Calculated properties

Within MACE-MPA-0 (machine-learned potential), Fe2PtNi9 (P4/mmm) is found to have a lowest zone-center optical phonon frequency (negative if imaginary) of 91.30 cm-1.
Within MACE-MPA-0 (machine-learned potential), In2NAs (Pmn21) (+3.6% biaxial strain in the (001) plane) is found to have a lowest zone-center optical phonon frequency (negative if imaginary) of 46.06 cm-1.
Mg4SnSiO8 (F-43m) was studied in PBEsol, where its lowest zone-center optical phonon frequency (negative if imaginary) equals 162.9 cm-1, its average high-frequency dielectric constant equals 3.394, its long-wavelength refractive index n_∞ averaged over polarisation directions equals 1.842 and its n_e − n_o equals 0.000.
W3Ta (P2/m) was studied in PET-MAD-S 1.6 (machine-learned potential), where its lowest zone-center optical phonon frequency (negative if imaginary) equals 133.2 cm-1.
AlBN2 (P-4m2) (+2% biaxial strain in the (100) plane, other dimensions held) was studied in PBE, where its lowest zone-center optical phonon frequency (negative if imaginary) equals 413.2 cm-1, its average high-frequency dielectric constant equals 4.910 and its long-wavelength refractive index n_∞ averaged over polarisation directions equals 2.216.
Within PET-OMat-S (machine-learned potential), a sheet of platinum diselenide is found to have a lowest zone-center optical phonon frequency (negative if imaginary) of 168.8 cm-1.
lithium indium oxide (R-3m) (uniaxial ε_[0001] = +1.5%, ε_⊥ = 0) was studied in PBE+D3(BJ), where its lowest zone-center optical phonon frequency (negative if imaginary) equals 113.4 cm-1.
A sheet of boron nitride (-1.2% uniaxial strain along the shortest lattice vector) was studied in Tersoff (force field), where its lowest zone-center optical phonon frequency (negative if imaginary) equals 879.1 cm-1.